First-principles data

We ran optB88-vdW//rev-vdW-DF2 on hydrogen loss from adsorbed SiHCl3 (SiHCl3* → SiCl3* + H*) on the Si/Ti-terminated C54-TiSi2(131) slab with bulk axes a < b < c (remark: not checked against measurements) and found that its Δ_rE for separately adsorbed species is -1.24 eV. When the decomposition of a surface-bound C6 chain to 2 CCC adsorbates on the (110) surface of molybdenum (chain-C6: a chain of bare carbon atoms) is calculated with r2SCAN+rVV10//rev-vdW-DF2 (remark: not checked against measurements), the Δ_rE for separately adsorbed species is -0.11 eV. When the elementary step HI* + O* → OH* + I* on NiSi(111) with mixed Ni/Si termination is calculated with optB88-vdW//rev-vdW-DF2 (remark: not checked against measurements), the Δ_rE for separately adsorbed species is -1.36 eV. We ran r2SCAN+rVV10 on the reaction Mo(NtBu)2(NMe2)2 → Mo(NtBu)2(NMe2)* + NMe2* (Mo(NtBu)2(NMe2)2 = bis(tert-butylimido)bis(dimethylamido)molybdenum) on clean Ru(0001) surface (1.57 nm² cell) (remark: not checked against measurements) and found that its ΔE_rxn (separated reactants → adsorbed products) is -4.79 eV. We ran r2SCAN+rVV10//rev-vdW-DF2 on the reaction cyclo[C(CH2)CHCHCHCH]* + O* → cyclo[C(CH)CHCHCHCH]* + OH* on Ir(211) (remark: not checked against measurements) and found that its Δ_rE for separately adsorbed species is 0.37 eV. When CH3N(CH3)CCH* dissociation into N(CH3)2* and CHC* on the Al/Ni-terminated NiAl(110) surface is calculated with rev-vdW-DF2 (remark: not checked against measurements), the Δ_rE for separately adsorbed species is 0.28 eV. We ran rev-vdW-DF2//r2SCAN+rVV10 on the reaction CH(CH3)2* → H* + C3H6(g) (β-hydride elimination; the group's β H atom goes to a surface Si atom that is two bonds from its site) at the two atoms of one dimer (Si-CH(CH3)2 and Si-H) on Si(001)-(2×1), bare except at the reaction site (2.36 nm² cell) (remark: not checked against measurements; a state with two lone dangling bonds may have a lower, spin-polarized form) and found that its reaction energy ΔE_r to the isolated products is 1.89 eV, its pre-desorption reaction energy (to adsorbed products) is 1.02 eV and its energy required to desorb the gaseous product is 0.88 eV. When the reaction Ti(NH3)Cl3* → TiCl3* + NH3* on N/Ti-terminated TiN(100) is calculated with optB88-vdW//rev-vdW-DF2 (remark: this method puts whole depositions too far uphill), the Δ_rE for separately adsorbed species is 0.30 eV. When the reaction O-H* + HfCp2Cl2 → O-Hf(C5H5)2Cl* + HCl (HfCp2Cl2 = dichlorobis(cyclopentadienyl)hafnium) at a full inhibitor layer of butanethiol (bound by BuSH + OH* → C4H9S* + H2O; 3.3 per nm²), less one molecule per cell, on OH-terminated amorphous HfO2 (6.7 OH nm⁻²) (1.19 nm² cell) is calculated with r2SCAN+rVV10 (remark: not checked against measurements; one patch of a glass that a learned potential made), the reaction energy from the separated reactants to the separated products is -0.08 eV. When the reaction SiH2(g) → SiH2* (addition to dangling bonds; one Si atom bonds to the bare site) at a bare Si atom on otherwise H-covered 4H-SiC(11-20) (a neighbouring C bears H, 1.07 nm² cell) is calculated with RPBE//r2SCAN+rVV10 (remark: not checked against measurements; a structure isn't fully relaxed), the E_rxn (product vs. separated reactants) is -2.04 eV. When the reaction Ti(cyclo[CCHCHCHCH])* → Ti* + cyclo[CCHCHCHCH]* on Al-terminated Al3Ti(110) is calculated with rev-vdW-DF2 (remark: this method puts whole depositions too far uphill), the Δ_rE for separately adsorbed species is 1.87 eV. When MoCl2_ads → MoCl_ads + Cl_ads on silicon-terminated tetragonal MoSi2(112) is calculated with rev-vdW-DF2 (remark: this method puts whole depositions too far uphill), the Δ_rE for separately adsorbed species is -0.19 eV. When the reaction Br* + H* → HBr(g) (recombinative desorption) at neighbouring atoms of two dimers in one row (Ge-Br and Ge-H) on otherwise H-covered Si(001)-2×1 (2.36 nm² cell) is calculated with HSE06-D3(BJ)//r2SCAN+rVV10 (remark: not checked against measurements), the reaction energy ΔE_r to the isolated products is 2.65 eV. When the reaction Al(CH3)Cl2* → AlCl2* + CH3* on Ni(111) is calculated with rev-vdW-DF2 (remark: this method puts whole depositions too far uphill; a bond is so stretched that an adsorbate may be little more than its pieces), the Δ_rE for separately adsorbed species is -0.08 eV. We ran rev-vdW-DF2 on the CH3NCH* fragmentation step giving CH3N* + CH* on an Co(0001) slab (remark: not checked against measurements) and found that its Δ_rE for separately adsorbed species is -0.42 eV. When the reaction AlH2(dmap)* → AlH(dmap)* + H* on Cu(111) (dmap: 1-dimethylamino-2-propoxide) is calculated with RPBE//rev-vdW-DF2 (remark: this method puts whole depositions too far uphill), the Δ_rE for separately adsorbed species is -0.23 eV. When the reaction MoOCl4 → MoOCl3* + Cl* on amorphous Al2O3 with 7.2 × 10¹⁴ F atoms/cm² (1.11 nm² cell) is calculated with r2SCAN+rVV10 (remark: not checked against measurements; one patch of a glass that a learned potential made; the slab has a lower form), the ΔE_rxn (separated reactants → adsorbed products) is -1.21 eV. When the reaction [CH3O3S]* + Ru(EtCp)2 → EtCp* + [CH3O3S]Ru(EtCp) (Ru(EtCp)2 = bis(ethylcyclopentadienyl)ruthenium) at a full inhibitor layer of methanesulfonic acid (bound by MeSO3H + OH* → CH3SO3* + H2O; 0.7 per nm²) on methyl-terminated amorphous SiO2 with residual OH (2.8 Si-CH3 and 1.4 OH per nm²), a model of SiOCH (1.45 nm² cell) is calculated with r2SCAN+rVV10 (remark: not checked against measurements; one patch of a glass that a learned potential made; the slab may have a lower form), the ΔE_rxn (separated reactants → adsorbed products) is 1.98 eV and the reaction energy from the separated reactants to the separated products is 2.57 eV. When CCHCHCCHO(a) → CHCCHCHC(a) + O(a) on the Rh(211) facet is calculated with optB88-vdW//rev-vdW-DF2 (remark: not checked against measurements), the Δ_rE for separately adsorbed species is -0.24 eV. We ran r2SCAN+rVV10 on the reaction MoF6 → MoF5* + F* at a full inhibitor layer of bis(dimethylamino)dimethylsilane (bound by SiMe2(NMe2)2 → SiC4H12N* + C2H6N*; 1.3 per nm²), less one molecule per cell, on clean W(110) surface (1.48 nm² cell) (remark: not checked against measurements) and found that its ΔE_rxn (separated reactants → adsorbed products) is -5.81 eV. We ran optB88-vdW//rev-vdW-DF2 on the reaction CH3O* → HCHO* + H* on Sc/Si-terminated ScSi(010) (axes c < a < b) (remark: not checked against measurements) and found that its Δ_rE for separately adsorbed species is 0.48 eV. When the reaction Al(CH3)2ClI* + Cu* → Al(CH3)ClI* + Cu(CH3)* on Al-terminated θ-CuAl2(001) is calculated with optB88-vdW//rev-vdW-DF2 (remark: this method puts whole depositions too far uphill; the surface itself rearranges), the Δ_rE for separately adsorbed species is -0.05 eV. We ran optB88-vdW//rev-vdW-DF2 on Al–Br bond cleavage (Al(N(CH3)2)2Br* → Al(N(CH3)2)2* + Br*) on the Al termination of γ-TiAl(110) (remark: this method puts whole depositions too far uphill) and found that its Δ_rE for separately adsorbed species is 0.28 eV. When the reaction H2O* + O* → 2 OH* on Al/Rh-terminated RhAl(110) is calculated with optB88-vdW//rev-vdW-DF2 (remark: not checked against measurements), the Δ_rE for separately adsorbed species is -0.24 eV. We ran rev-vdW-DF2 on the reaction MoO(NH3)Cl* → MoOCl* + NH3* on Mo/N-terminated β-Mo2N(001) (remark: this method puts whole depositions too far uphill; the program warned about an electronic state) and found that its Δ_rE for separately adsorbed species is -0.20 eV. We ran ωB97M-V//r2SCAN+rVV10 on the reaction H2O(g) → OH* + H* (dissociative adsorption; OH goes to the Ga atom and H to the N atom) at two bonded surface atoms (bare Ga and bare N) on clean GaN(10-10) (1.32 nm² cell) (remark: not checked against measurements) and found that its E_rxn (product vs. separated reactants) is -2.53 eV. We ran optB88-vdW//rev-vdW-DF2 on the dissociation of adsorbed RuCl2(CO)3 into adsorbed RuCl2(CO)2 and adsorbed CO on the Ru/Si-terminated (110) surface of CsCl-type RuSi (remark: this method puts whole depositions too far uphill) and found that its Δ_rE for separately adsorbed species is -0.79 eV. When CHNH2* dissociation into NH2* and CH* on the Co/Si-terminated CoSi(100) surface is calculated with optB88-vdW//rev-vdW-DF2 (remark: not checked against measurements), the Δ_rE for separately adsorbed species is -0.44 eV. We ran rev-vdW-DF2 on the surface step H2* + Br* → HBr* + H* over Al-terminated Al3Ta(110) (remark: not checked against measurements) and found that its Δ_rE for separately adsorbed species is 1.54 eV. We ran HSE06-D3(BJ)//r2SCAN+rVV10 on the reaction Ru(EtCp)(NC4H4) → C11H12NRu* + H* (by C-H scission; Ru(EtCp)(NC4H4) = (ethylcyclopentadienyl)(pyrrolyl)ruthenium) on amorphous MoO3 with 4.1 OH/nm² (model of the native oxide on Mo) (1.46 nm² cell) (remark: not checked against measurements; one patch of a glass that a learned potential made) and found that its ΔE_rxn (separated reactants → adsorbed products) is -1.09 eV.